Simulation summary

An ordered alloy with W on 1 of 16 Ru sites in Ru (space group P63/mmc) (neutral Ru15W cell of symmetry P-6m2) was studied in RPBE, where its average lattice constant a (per host unit cell) equals 2.742 angstrom and its average lattice constant ⟨c⟩ in terms of the host cell equals 4.331 angstrom.
Within DFT-PBEsol, an ordered substitutional alloy with W occupying 1/16 of the Mo sites in Mo (molybdenum) (space group #229) (neutral Mo15W cell of symmetry Pm-3m) is found to have an average lattice constant a (per host unit cell) of 3.132 angstrom.
An ordered substitutional alloy with Te occupying 1/8 of the N sites in AlN (aluminum nitride) (space group #186) (wurtzite structure, neutral Al8N7Te cell of symmetry P3m1) was studied in RPBE, where its average lattice constant a (per host unit cell) equals 3.296 angstrom and its average lattice constant ⟨c⟩ in terms of the host cell equals 5.337 angstrom.